Simulation summary

compound & space group & theory & crystal density [g/cm^3] & decomposition energy ΔEd (compound minus competing phases) [meV/atom] & cohesive energy (E_coh) [eV per atom] & electronic DOS g(EF) [per eV per atom] \\
\hline
orthorhombic NiZnB & Cmcm, orthorhombic & DFT (r2SCAN) & 7.55 & 78 & 4.24 & 0.22 \\